First-principles data

Within PBEsol, InGaNAs [P3m1] is found to have a V/N of 18.8 Å3/atom.

MoHfCN [P4/mmm] was studied in SevenNet-l3i5 (machine-learned potential), where its formation energy from the elements equals -0.64 eV per atom.

Pt2Cu3 [I4/mmm] was studied in PBE, where its formation energy from the elements equals -0.07 eV per atom.

Within PBEsol, elpasolite CLLC (remark: doubtful) is found to have a hole effective mass m_h* harmonically averaged over directions of 1.770 mₑ.

Al1 B1 N2 [Amm2, No. 38] was studied in rVV10, where its unit-cell parameter a equals 6.570 Å, its b equals 2.789 Å, its length of lattice vector c equals 15.01 Å, its mass per unit volume equals 2.383 g/cm³ and its mean nearest-neighbor separation equals 1.564 Å.

B1 In1 N2 [P3m1, No. 156] was studied in vdW-DF, where its theoretical band gap equals 0.73 eV.

Within PBE, Mn (manganese) [I4/mmm, No. 139] is found to have a mean density of states in a window of roughly ±0.4 eV centred on E_F of 1.241 states/eV per atom and a largest local magnetic moment (spin contribution) of 1.891 μ_B. Experiment gives Mn (α, I-43m) an ordered moment of 1.9 μB (for Mn, site I, low temperature).

Ag3 Cu3 N2 [P4̄m2, No. 115] (uniaxially strained by +1.5% along [110]) was studied in HSE06+D3(BJ), where its theoretical E_g^dir equals 1.304 eV.

Within PBEsol, Al2 As2 Ga1 P1 [P3m1, No. 156] (uniaxially strained by +0.5% along [0001]) (remark: without LO-TO splitting) is found to have an ω_max(Γ) of 418 cm⁻¹.

Cl2 P2 Ti1 W1 [P6̄m2, No. 187] was studied in PBEsol (remark: doubtful: it includes the strain energy of another functional's geometry), where its formation energy from the elements equals -0.14 eV per atom.

ordered Ge₀.₅SiSn₀.₅C [Imm2, No. 44] (-0.75% (010) biaxial strain) was studied in LDA, where its V/N equals 14.5 Å3/atom.

ordered Cd₀.₇₅Hg₀.₂₅Te [Pm, No. 6] (uniaxially strained by +3% along [010]) was studied in PBE, where its V/N equals 36.5 Å3/atom.

Ga1 Ge3 [Fm3̄m, No. 225] was studied in WC (remark: doubtful), where its mean density of states in a window of roughly ±0.2 eV centred on E_F equals 0.582 states/eV per atom and its average band velocity magnitude at E_F equals 9.554 10⁵ m/s.

ordered Mg₀.₄Zn₀.₆S₀.₈Se₀.₂ [R3m, No. 160] (cell parameters taken from Cd₂Zn₃S₄Se) was studied in PBEsol, where its mean nearest-neighbor separation equals 2.390 Å and its average nearest-neighbor distance at the 4-coordinate Mg site equals 2.454 Å.

ordered In₀.₅Ga₀.₅N [P3m1, No. 156] ((0001) plane strained biaxially by +2.4%, remaining dimensions unchanged) was studied in PBEsol (remark: doubtful: the gap is so narrow that the bands may be inverted), where its conduction-band effective mass equals 0.04 mₑ.

Co1 Ni1 Pt2 [Cm, No. 8] (uniaxially strained by -0.5% along [100]) was studied in PBEsol, where its mean density of states in a window of roughly ±0.2 eV centred on E_F equals 1.167 states/eV per atom, its average band velocity magnitude at E_F equals 2.857 10⁵ m/s, its degree of spin polarisation around E_F equals -55.13 %, its largest local magnetic moment (spin contribution) equals 1.877 μ_B, its strain energy per atom equals 0.328 meV per atom and its longitudinal stress in uniaxial tension (+) or compression (−) equals -1.486 GPa.

ordered MgS₀.₈Se₀.₂ [I4̄m2, No. 119] was studied in LAK, where its hole effective mass m_h* harmonically averaged over directions equals 1.074 mₑ.

Within PBE, MgCdZnO3 [Imm2] (+1.5% uniaxial strain along [100]) (remark: without LO-TO splitting) is found to have an ω_max(Γ) of 522 cm⁻¹.

Cr1 N2 W1 [P6̄m2, No. 187] was studied in revPBE (remark: doubtful), where its magnetic moment per atom equals 0.31 μB/atom.

Within PBE, Cu1 Fe1 Si4 [R3̄m, No. 166] is found to have a mass per unit volume of 4.671 g/cm³, a mean nearest-neighbor separation of 2.314 Å, a unit-cell parameter a of 3.864 Å, a length of lattice vector c of 19.12 Å and an average nearest-neighbor distance at the 8-coordinate Cu site of 2.435 Å.

Within r2SCAN, Se1 Te1 W1 [Pm, No. 6] (+2% (001) biaxial strain) is found to have a mean density of states in a window of roughly ±0.4 eV centred on E_F of 0.278 states/eV per atom.

Within PBE, Ge2 Sn1 Zr1 [P3m1, No. 156] is found to have a mass per unit volume of 6.055 g/cm³, a mean nearest-neighbor separation of 2.801 Å, a unit-cell parameter a of 4.371 Å, a length of lattice vector c of 5.888 Å and an average nearest-neighbor distance at the 4-coordinate Zr site of 2.785 Å.

cubic Laves phase ZrMo₂ (-0.8% (001) biaxial strain) was studied in EAM (force field), where its strain energy per atom equals 2.613 meV per atom and its mean in-plane stress σ_∥ (positive = tensile) equals -2.914 GPa.

Within MACE-MPA-0 (machine-learned potential), Co1 Fe1 Ni1 [P2/m, No. 10] (uniaxially strained by -1.6% along [001]) is found to have a V/N of 11.3 Å3/atom.